low-density a-InGaZnO₄ (ρ = 4.75 g/cm³), O atom (bonded to 1 In and 2 Ga at 1.85 to 2.20 Å), quenched structure 6, no defects by r2SCAN meta-GGA (remark: such values missed their lab check; a learned potential made the glass) => ¹⁷O QCC (C_Q) 5.25 MHz, electric-field-gradient (EFG) asymmetry η 0.28
a-SiO₂ with an OH site density of 4.1 sites/nm², reaction [C2H3O2]* + HfCpCl3 → Cl* + [C2H3O2]Hf(C5H5)Cl2 (HfCpCl3 = trichloro(cyclopentadienyl)hafnium) at a full inhibitor layer of acetic acid (bound by AcOH + OH* → C2H3O2* + H2O; 3.4 per nm²), 1.45 nm² supercell, gas pressure 10 Pa by transition-state theory on rev-vdW-DF2//r²SCAN+rVV10 (remark: not checked against measurements; one patch of a glass that a learned potential made; the slab has a lower form; with estimated vibrations) => Arrhenius desorption energy E_des of the gaseous product, T = 250 °C 0.87 eV, log10[k_des(product) (s⁻¹)] at 250 °C 11.5